Computed values

We ran BSE on r2SCAN on cubic trifluoramine (NF3) [No. 217] and found that its linear dichroism in F K-edge XAS is 0.00 Mb and its energy of the first F K-edge peak below the conduction band minimum (BSE) is 8.6 eV.